First-principles data

Sr6Te5Se [C2/m]; r2SCAN+rVV10; vib. free energy (50 K) 18 meV atom⁻¹; vib. free energy (100 K) 11 meV atom⁻¹; vib. free energy (200 K) -18 meV atom⁻¹; vib. free energy (298 K) -59 meV atom⁻¹; vib. free energy (600 K) -229 meV atom⁻¹; vib. free energy (1000 K) -514 meV atom⁻¹